First-principles data

## CeCo3B2 [P6/mmm]
vdW-DF2 results
spin moment of Ce: 0.29 μB
spin moment of Co: 0.05 μB